Simulation summary

a Si vacancy near the interface of HfO2/SiO2 on Si0.75Ge0.25(001) strained to Si, 7.3 Å into the Si0.75Ge0.25 from interface 1, the upper (001) face of Si0.75Ge0.25 against SiO2, at a site bonded to 2 Ge + 2 Si, Fermi level at the VBM of Si0.75Ge0.25, against Si; hybrid DFT (HSE06) (remark: one site in one model; a nearby site is lower; a lower state of another sort isn't counted; not converged with the cell's size; not checked against measurements); E^f (q = +1) 3.50 eV
atomic Cu adsorbed on Al-terminated θ-CuAl2(001) precovered with 2.7 Al per nm², 1.46 nm² surface supercell; optB88-vdW//rev-vdW-DF2 (remark: the same calculation in rev-vdW-DF2 missed its lab check on clean surfaces); ΔE_form vs. Cu(s) -0.17 eV
SiCl2CH3 adsorbed on W(110); RPBE//rev-vdW-DF2 (remark: the same calculation in rev-vdW-DF2 missed its lab check); energy of formation from CH4(g), SiH4(g), HCl(g) and H2(g) -2.14 eV
atomic H adsorbed on Si-terminated C54-TiSi2(111) precovered with 10.3 Cl per nm², 1.36 nm² surface supercell; r2SCAN+rVV10//rev-vdW-DF2 (remark: the same calculation in rev-vdW-DF2 missed its lab check on clean surfaces; the surface itself rearranges; the layer rearranges into a lower form than its reference; an adsorbed state may be short-lived; the layer has a lower arrangement that the search missed; may include a further rebuilding of the surface); ΔEf (vs. H2(g)) -0.36 eV; adsorption energy relative to that on the clean surface (positive = destabilized) -0.05 eV
Cl_O in a-InGaZnO4 (cooling rate 3 K/ps), averaged over sites, Fermi level at EC, chemical potentials from ½Cl2 and ½O2; HISS (remark: a learned potential made the glass; not checked against measurements); defect formation energy E^f[X^q] for q = +1 2.27 eV
Rh(C2H4)2Cp adsorbed on Rh(111) precovered with 10.2 O per nm², 1.57 nm² cell; optB88-vdW//rev-vdW-DF2 (remark: the same calculation in rev-vdW-DF2 missed its lab check on clean surfaces); formation energy (against Rh(C2H4)2Cp(g)) -1.45 eV
CH2C(C)CH2 bound to the (001) face of β-Mo2N terminated by both molybdenum and nitrogen; r2SCAN+rVV10//rev-vdW-DF2 (remark: the same calculation in rev-vdW-DF2 missed its lab check); ΔE_form (ref. CH4(g) and H2(g)) 3.01 eV
BCl2/Ru(0001); rev-vdW-DF2 (remark: this method missed its lab check; some starts fell apart, so it may be short-lived); ΔEf (vs. HCl(g), BH3(g), H2(g)) -3.28 eV
F dopant at the O site of amorphous In-Ga-O with cation ratio In:Ga = 1:2, O site with initial bond lengths O–Ga 1.93, 1.95, 1.97 Å and O–In 2.15 Å, Fermi level at the CBM, chemical potentials from ½F2 and ½O2; DFT (r2SCAN) (remark: a learned potential made the glass; not checked against measurements; one site in one model; may include the glass's own relaxation; the ion has left its site, so it's more like an interstitial near a neutral vacancy); defect formation energy E^f[X^q] for q = -1 0.49 eV
SiH3SiH2 adsorbed on Mo(110) precovered with 5.3 Cl per nm², 1.12 nm² cell; r2SCAN+rVV10//rev-vdW-DF2 (remark: the same calculation in rev-vdW-DF2 missed its lab check on clean surfaces; the layer rearranges into a higher form than its reference, and a lower one may exist; an adsorbate has partly split; an adsorbed state may be short-lived); ΔE_form (ref. SiH4(g) and H2(g)) -2.19 eV; adsorption energy relative to that on the clean surface (positive = destabilized) 0.28 eV
nitrogen substituting for oxygen in amorphous indium gallium zinc oxide (In:Ga:Zn = 2:2:1), for EF at the conduction band minimum and ½N2 and ½O2 reservoirs, at the oxygen site formerly bound to gallium at 1.85 and 1.86 Å and indium at 2.25 Å; DD-PBE0 (remark: a learned potential made the glass; not checked against measurements, and a related check on crystals missed; one site in one model); defect formation energy E^f[X^q] for q = +1 6.26 eV; defect formation energy E^f[X^q] for q = -1 3.69 eV
CH3C on the mixed aluminum/cobalt-terminated CoAl (110) surface; optB88-vdW//rev-vdW-DF2 (remark: the same calculation in rev-vdW-DF2 missed its lab check); ΔE_form (ref. CH4(g) and H2(g)) 1.23 eV
CH3C(CH2)NC(CH3)NC(CH2)CH2* on the Ni-terminated δ-Ni2Si(100) surface (axes b < a < c); rev-vdW-DF2 (remark: this method missed its lab check); ΔEf (vs. CH4(g), NH3(g), H2(g)) 6.82 eV
Cl on O's site in amorphous Ga2O3, at an O site originally bonded to Ga at 1.90 Å, Ga at 1.90 Å, Ga at 1.98 Å, Fermi level at the conduction band minimum, against ½Cl2 and ½O2; DFT (r2SCAN) (remark: a learned potential made the glass; not checked against measurements; one site in one model); defect formation energy E^f[X^q] for q = +1 2.89 eV; defect formation energy E^f[X^q] for q = -1 3.80 eV
one added water molecule (whole or as two hydroxyls) in amorphous In-Zn oxide (In:Zn = 2:1), at a site beside a void where it rests at charge 0 as two hydroxyls, with O bonded to In at 2.20 Å, In at 2.31 Å, In at 2.40 Å, and O bonded to Zn at 2.02 Å, In at 2.26 Å, Fermi level at the conduction band minimum, against water vapour; DFT (r2SCAN) (remark: a learned potential made the glass; not checked against measurements, and a related check on crystals missed; without dispersion; one site in one model); defect formation energy E^f[X^q] for q = 0 -1.52 eV
nitrogen substituting for oxygen in amorphous indium gallium zinc oxide (In:Ga:Zn = 2:1:3), Fermi level at Ec, reference states 1/2 N2 and 1/2 O2, first shell of the O site before defect formation: Ga 1.86 Å, Zn 1.99 Å, Zn 2.07 Å, In 2.24 Å; DD-PBE0 (remark: a learned potential made the glass; not checked against measurements, and a related check on crystals missed; a single hole may be bound too weakly; one site in one model); defect formation energy E^f[X^q] for q = 0 4.89 eV
Sc(CH3)Br2 on the mixed aluminum/scandium-terminated Al3Sc (111) surface; RPBE//rev-vdW-DF2 (remark: the same calculation in rev-vdW-DF2 missed its lab check); reaction energy to form it from solid scandium and gaseous HBr, CH4 and H2 -3.73 eV
Si-terminated HfSi(210) (lattice constants b < c < a) with adsorbed SiCl2I; rev-vdW-DF2 (remark: this method missed its lab check); energy of formation from HCl(g), SiH4(g), HI(g) and H2(g) -4.46 eV
chlorine substituting for oxygen in amorphous indium gallium zinc oxide (In:Ga:Zn = 1:4:1), for EF at the conduction band minimum and ½Cl2 and ½O2 reservoirs, at the oxygen site formerly bound to gallium at 1.83 and 1.87 Å and indium at 2.25 Å; HISS (remark: a learned potential made the glass; not checked against measurements; one site in one model); defect formation energy E^f[X^q] for q = +1 2.64 eV; defect formation energy E^f[X^q] for q = -1 3.05 eV
H_i point defect near the interface of a-HfO2 on a-Al2O3, 4.5 Å inside a-HfO2 from interface 2, coordinated by 1 O (q = +1) or 2 Hf (q = -1), EF = EV of a-HfO2, H2 molecule reference; HISS (remark: one site in one model; not converged with the cell's size; not checked against measurements); E^f (q = -1) 4.45 eV
CC(O)CHC(CF2)O/Cu(111); RPBE//rev-vdW-DF2 (remark: the same calculation in rev-vdW-DF2 missed its lab check); energy of formation from CH4(g), H2O(g), HF(g) and H2(g) 12.97 eV
N on O's site in amorphous In-Ga-Zn oxide (In:Ga:Zn = 4:1:1), at an O site originally bonded to In at 2.11 Å, In at 2.11 Å, In at 2.11 Å, Fermi level at the conduction band minimum, against ½N2 and ½O2; DD-PBE0 (remark: a learned potential made the glass; not checked against measurements, and a related check on crystals missed; a single hole may be bound too weakly; one site in one model; may include the glass's own relaxation); defect formation energy E^f[X^q] for q = 0 4.75 eV
Co(CO)(NO) adsorbed on Co(0001); RPBE//rev-vdW-DF2 (remark: the same calculation in rev-vdW-DF2 missed its lab check; a ligand is bound by another atom than usual); formation energy with Co(s), CH4(g), H2O(g), NH3(g) and H2(g) as reference species 4.80 eV
Nb(CO) adsorbed on Si-terminated NbSi2(10-12); optB88-vdW//rev-vdW-DF2 (remark: the same calculation in rev-vdW-DF2 missed its lab check; the surface itself rearranges); reaction energy to form it from solid niobium and gaseous CH4, H2O and H2 1.08 eV